DFT results

bare TiN(100) surface, reaction [CH3O]* + RuCp2 → C5H5* + [CH3O]Ru(C5H5)* (RuCp2 = bis(cyclopentadienyl)ruthenium) at a full inhibitor layer of trimethoxy(propyl)silane (bound by Si(nPr)(OMe)3 → SiC5H13O2* + CH3O*; 1.7 per nm²), less one molecule per cell,, 1.78 nm² supercell, gas pressure 10 Pa by transition-state theory on rev-vdW-DF2//r2SCAN+rVV10 (remark: not checked against measurements; from a constrained structure, not a true saddle; the constraint may raise the top; with estimated vibrations) → log10(net TOF / s⁻¹) at 150 °C, without competing reactions -34.7, log10(net TOF / s⁻¹) at 250 °C, without competing reactions -28.0, log10(net TOF / s⁻¹) at 350 °C, without competing reactions -23.4
F/NH-terminated amorphous Si3N4 (4.3 F nm⁻², 4.3 NH nm⁻²), reaction Hf(NMe2)4 → Hf(NMe2)3* + NMe2* (opening one of the surface's Si-N bonds; Hf(NMe2)4 = tetrakis(dimethylamido)hafnium), 1.16 nm² supercell, gas pressure 10 Pa by transition-state theory on ωB97M-V//r2SCAN+rVV10 (remark: r2SCAN+rVV10 missed its lab check on sticking probabilities; crowded by its periodic images; its edge-sharing tetrahedra may be unusually reactive; one patch of a glass that a learned potential made; the product can fall back, so it assumes a further step that takes 1 s; the saddle may be that of another motion; the slab has a lower form) → log10(net TOF / s⁻¹) at 150 °C, without competing reactions -0.2, log10(net TOF / s⁻¹) at 250 °C, without competing reactions -3.4, log10(net TOF / s⁻¹) at 350 °C, without competing reactions -5.6, log10(net TOF / s⁻¹) at 450 °C, without competing reactions -7.2